When the (110) surface plane of FeMnVTi in P4mm (4.1 Å film) is calculated with PBE (remark: doubtful), the calculated bandgap energy is 0.00 eV.